First-principles data

* conversion of adsorbed WF₆ and adsorbed zinc into adsorbed WF₅ and adsorbed ZnF on W(110): harmonic transition-state theory on rev-vdW-DF2 (remark: this method missed its lab check on barriers; only an estimate, as no saddle converged; further bonds break past the saddle) lg(k_rev/s⁻¹) at 300 °C, site-normalised, unit coverages -3.2